1. SrVO$_{3}$F (P2$_{1}$/c): r²SCAN atomic volume 14.9 A^3/atom
2. titanyl nitrate (I$\bar{4}$): r²SCAN+rVV10 atomic volume 15.6 A^3/atom
3. nickel cobalt tin oxide (NiCo$_{2}$SnO$_{6}$) (R$\bar{3}$): r²SCAN+U+rVV10 atomic volume 9.7 A^3/atom
4. gallium niobium tungsten sulfide (GaNbWS$_{5}$) (P3): r²SCAN+rVV10 atomic volume 19.9 A^3/atom
5. magnesium chromium arsenide (MgCrAs) (P4/nmm): r²SCAN atomic volume 17.7 A^3/atom
6. WNF (P2$_{1}$/c): r²SCAN atomic volume 12.6 A^3/atom
7. chromium nickel silicide (Cr$_{3}$NiSi$_{4}$) (R3): r²SCAN atomic volume 12.0 A^3/atom
8. CoGaNbO6 (C2): r²SCAN+U atomic volume 12.2 A^3/atom